Calculated properties

Crystal	Space group	Case	Functional	Result
VMoF8	C2/m	-	r2SCAN+U+rVV10	volume 15.3 Å³ per atom
CuGa(CO3)2	C2	-	r2SCAN+U+rVV10	density 3.45 g/cm³
HfPtCu	Cmcm	(011) surface	r2SCAN	surface energy 1.90 J/m²
(130)-oriented tetragonal Al₅CoFe₄ surface	P4/m	-	r2SCAN	work function 4.66 eV
orthorhombic Rb₄S₃Se	Cmmm	-	r2SCAN+rVV10	energy of formation -1.08 eV per atom
orthorhombic KNbO₆RhSr	Fddd	-	PBEsol	energy of formation -2.14 eV per atom
W5Si3	I4/mcm	-	r2SCAN	bulk modulus 288 GPa
trigonal GeLi₂Mn₃O₆	P31m	-	r2SCAN+U	volume 12.2 Å³ per atom